{"formula": "2H-molybdenum disulfide", "sg": "P6_3/mmc, hexagonal", "case": "substitutional K impurity at the Mo site", "xc": "r2SCAN+rVV10 with HSE06 band edges", "remark": "not converged with the cell's size; a charge may not be stable; a lower state may be missing", "E(−2/−3) - E_VBM [eV]": 1.40, "E_CBM - E(−2/−3) [eV]": 0.08}